DFT results

Compound, Symmetry, Theory, Formation energy [eV/atom]
LiTiCoSn, F-43m, DFT (r2SCAN), -0.39